Simulation summary

Within r2SCAN, PtPd<sub>2</sub>Sb<sub>4</sub> in C2/m, #12 is found to have an electric field gradient V<sub>zz</sub> at Pt of -3.71 ×10²¹ V/m² and a quadrupole asymmetry parameter for platinum of 0.82. Within r2SCAN+U, Cr<sub>4</sub>Mn<sub>3</sub>LaO<sub>12</sub> in Im-3, #204 (at 300 kelvin) is found to have a phonon thermal conductivity (κ<sub>ph</sub>) of 18 W/m·K, a polycrystalline lattice thermal conductivity (100 nm grain size) of 7.7 W/m·K and a lattice thermal diffusivity (D<sub>lat</sub>) of 5.9 mm²/s. Within r2SCAN + spin-orbit coupling, AlCo<sub>2</sub>B<sub>2</sub> in P4/mbm, #127 is found to have an orbital contribution to the B magnetic moment with spins oriented along the c axis of 0.002 μB, a Co orbital moment for magnetization along [110] of 0.012 μB and a B orbital moment for magnetization along [110] of 0.003 μB. Within r2SCAN, Al<sub>2</sub>Cu<sub>2</sub>Se<sub>3</sub>S in C2, #5 (remark: signs depend on the cell's orientation) is found to have a linear electro-optic coefficient r<sub>43</sub> of -0.41 pm/V, a linear electro-optic coefficient r<sub>41</sub> of -0.39 pm/V, a linear electro-optic coefficient r<sub>12</sub> of 0.36 pm/V and a linear electro-optic coefficient r<sub>32</sub> of -0.34 pm/V. Within r2SCAN + spin-orbit coupling, Ag2Mn3S6 in C2/m is found to have an orbital moment of Ag with magnetisation in the [1 0 −0.60] direction of 0.007 μB. Within r2SCAN with HSE06 band edges, Cr on Zn's site in wurtzite ZnO in P63mc (remark: further charges may be stable) is found to have an emission linewidth at room temperature for hole capture by the +1 charge state of 0.63 eV. Mn<sub>2</sub>SrAsN<sub>2</sub> in P-1, #2 was studied in r2SCAN, where its ⟨q<sub>Bader</sub>⟩(Sr) equals 1.57 e, its ⟨q<sub>Bader</sub>⟩(Mn) equals 1.11 e, its ⟨q<sub>Bader</sub>⟩(As) equals -1.04 e and its ⟨q<sub>Bader</sub>⟩(N) equals -1.38 e. BaIrGa3 in P-1 was studied in r2SCAN, where its electric field gradient V<sub>zz</sub> at Ba equals -7.93 ×10²¹ V/m², its electric field gradient V<sub>zz</sub> at Ir equals 16.2 ×10²¹ V/m² and its quadrupole asymmetry parameter for iridium equals 0.29. Within r2SCAN, Ir<sub>2</sub>NaRb<sub>3</sub>O<sub>8</sub> in C2/m, #12 is found to have an absolute value of eQV_zz/h at the iridium nucleus of 233 MHz and a highest pure quadrupole resonance frequency of iridium of 125 MHz. Within r2SCAN+U, VZrSi<sub>2</sub>O<sub>7</sub> in C2, #5 is found to have a root-mean-square displacement of Zr along one axis at 298 K of 0.059 Å, a root-mean-square displacement of V along one axis at 298 K of 0.068 Å, a root-mean-square displacement of Si along one axis at 298 K of 0.061 Å and a root-mean-square displacement of O along one axis at 298 K of 0.085 Å. AlNi<sub>6</sub>Ge in P4/mmm, #123 was studied in r2SCAN + spin-orbit coupling, where its magnetocrystalline anisotropy K equals 0.063 MJ/m³ and its magnetic anisotropy ΔE equals 0.0057 meV per magnetic atom. Within r2SCAN + spin-orbit coupling, Fe<sub>8</sub>Hf<sub>3</sub>Mg in R3m, #160 is found to have a magnetocrystalline anisotropy K of 0.18 MJ/m³, a magnetic anisotropy ΔE of 0.023 meV per magnetic atom, a magnetocrystalline anisotropy field μ₀H_A of 0.44 T, a dimensionless magnetic hardness (κ) of 0.46 and an upper bound on (BH)_max of 200 kJ/m³. OsNaH<sub>2</sub>Br<sub>8</sub> in C2/m, #12 was studied in r2SCAN+rVV10, where its absolute value of eQV_zz/h at the osmium nucleus equals 141 MHz and its highest pure quadrupole resonance frequency of osmium equals 76.9 MHz. Within r2SCAN+rVV10 with HSE06 band edges, an I4/mmm Bi<sub>2</sub>O<sub>2</sub>Se(101)/Pc Ag<sub>2</sub>ZnSiS<sub>4</sub>(010) heterostructure is found to have an E<sub>c</sub>(Bi<sub>2</sub>O<sub>2</sub>Se) - E<sub>c</sub>(Ag<sub>2</sub>ZnSiS<sub>4</sub>) of -1.81 eV. Within r2SCAN + spin-orbit coupling, Nb<sub>3</sub>TeCl<sub>7</sub> in P-3m1, #164 (remark: The undoped crystal's own electrons and holes change the coefficient by 10 μV/K or more up to 10¹⁸ per cm³ at 600 K and up to 10²⁰ at 900 K, and the second set's often at heavier doping and lower temperature too. Those values, of which some even have their sign reversed, hang on the gap, and on giving electrons and holes the same relaxation time. r2SCAN usually makes a gap too narrow. HSE06 gives these bands a gap of 1.57 eV; The holes are so heavy that they may hop rather than move in bands, which the calculation assumes) is found to have an undoped Seebeck coefficient at 600 K in the density-of-states scattering model of -64 μV/K. Within r2SCAN, IrNiB in Fdd2, #43 is found to have an electric field gradient V<sub>zz</sub> at Ir of -21.9 ×10²¹ V/m² and a quadrupole asymmetry parameter for iridium of 0.56. Within r2SCAN, VZr in P4/nmm, #129 (remark: The state that began with all its spins parallel has lost its moments, and lies 73 meV per spin above this order in r2SCAN, which is far less than parallel spins do in the model. So its spins don't follow the model, and none of these values can be relied on) is found to have a Néel temperature of 468 K, a T<sub>MFA</sub> of 975 K, a Curie–Weiss temperature of -1500 K, a magnon bandwidth of 229 meV and a maximum spin-wave velocity of 48 km s⁻¹. Pt<sub>4</sub>RhBa<sub>2</sub>Sb<sub>3</sub> in P-4m2, #115 was studied in r2SCAN, where its Curie temperature T<sub>C</sub> equals 271 K, its magnon bandwidth equals 397 meV, its spin-wave exchange stiffness D equals 810 meV Å² and its exchange stiffness equals 1.8 pJ/m. La2Co2Te in P63/mmc was studied in r2SCAN + spin-orbit coupling, where its orbital contribution to the La magnetic moment with spins oriented along the c axis equals -0.006 μB and its m<sub>L</sub>(La) with spins along the a direction equals -0.011 μB. Hole transport in Bi<sub>2</sub>CaSe<sub>4</sub> in R-3m, #166 was studied in r2SCAN + spin-orbit coupling (remark: The undoped crystal's own electrons and holes change the coefficient by 10 μV/K or more up to 10¹⁸ per cm³ at 600 K and up to 10¹⁹ at 900 K, and the second set's often at heavier doping and lower temperature too. Those values, of which some even have their sign reversed, hang on the gap, and on giving electrons and holes the same relaxation time. r2SCAN usually makes a gap too narrow. HSE06 gives these bands a gap of 0.58 eV), where its S (300 K, doping 1e+21 cm⁻³) equals 19 μV/K. The 197Au nuclear gamma resonance (NGR) spectrum of AuCuCa in C2/m, #12 was studied in r2SCAN, where its quadrupole splitting (QS) at the Au site equals 1.46 mm/s, its electric field gradient V<sub>zz</sub> at Au equals 13.6 ×10²¹ V/m² and its quadrupole asymmetry parameter for gold equals 0.25. Within HSE06 + spin-orbit coupling, hole transport in PbYb<sub>3</sub>O in Pm-3m, #221 is found to have a (S²σ/τ)_max at room temperature of 17 ×10¹⁰ W/(m K² s), a (S²σ/τ)_max at T = 600 K of 21 ×10¹⁰ W/(m K² s) and a (S²σ/τ)_max at T = 900 K of 21 ×10¹⁰ W/(m K² s). Zn<sub>2</sub>SiO<sub>5</sub> in Imm2, #44 was studied in r2SCAN (remark: signs depend on the cell's orientation), where its NLO coefficient d33 equals -0.17 pm/V. A Cl-for-O substitution (Cl<sub>O</sub>) in cuspidine (Ca<sub>4</sub>Si<sub>2</sub>O<sub>7</sub>F<sub>2</sub>) (at (0.3, 0.54, 0.84), Wyckoff 4e, for the growth condition that minimizes the defect's E<sub>f</sub>) was studied in r2SCAN with HSE06 band edges, where its energy of defect formation with the Fermi level at the gap centre equals 0.82 eV. Within r2SCAN+rVV10, Cd2ZnTe3 in Cc is found to have an rms displacement of Cd along the a axis at 298 K of 0.148 Å, an rms displacement of Cd along the b axis at 298 K of 0.146 Å, a root-mean-square displacement of cadmium along the c axis at 298 K of 0.150 Å, an rms displacement of Zn along the a axis at 298 K of 0.136 Å, an rms displacement of Zn along the b axis at 298 K of 0.136 Å and a root-mean-square displacement of zinc along the c axis at 298 K of 0.135 Å. A vanadium-for-Sn substitution in pyrite-type tin dioxide in Pa-3, #205 (optimal growth conditions for forming the defect) was studied in r2SCAN with HSE06 band edges (remark: further charges may be stable), where its energy of defect formation with the Fermi level at the gap centre equals 0.38 eV. Within r2SCAN+rVV10, IrBa<sub>3</sub> in P6<sub>3</sub>/mcm, #193 is found to have an absolute value of eQV_zz/h at the iridium nucleus of 43.1 MHz and a highest pure quadrupole resonance frequency of iridium of 21.6 MHz. Sr<sub>5</sub>As<sub>2</sub> in C2/c, #15 was studied in r2SCAN+rVV10, where its local magnetic moment on As equals -0.01 μB. NaAsS<sub>2</sub> in P2<sub>1</sub>/c, #14 was studied in HSE06 + spin-orbit coupling, where its thermopower S (undoped, best-conducting direction, 900 K) equals -967 μV/K and its S (undoped, second-best conducting axis, 900 K) equals -715 μV/K. Within r2SCAN+U, PtMnGeO<sub>6</sub> in P-31c, #163 is found to have an elastic constant C<sub>12</sub> of 117 GPa, an elastic constant C<sub>13</sub> of 112 GPa, an elastic constant C<sub>33</sub> of 242 GPa and an elastic constant C<sub>15</sub> of -23.2 GPa. Within r2SCAN, a LuB<sub>2</sub> contact to β-Ga<sub>2</sub>O<sub>3</sub>(100) is found to have an interface energy E<sub>int</sub> of -3.32 J/m². Electrons in K3BAs2 in C2/c was studied in HSE06 + spin-orbit coupling, where its (S²σ/τ)_max at T = 900 K equals 49 ×10¹⁰ W/(m K² s).